{"formula": "orthorhombic Ba4S2SeTe", "sg": "No. 47", "xc": "r2SCAN0+SOC", "computed energy gap [eV]": 3.3}
{"formula": "orthorhombic AlAs2B2P", "sg": "No. 44", "case": "-1% uniaxial strain along [010]", "xc": "DFT-HSE06", "computed energy gap [eV]": 1.4}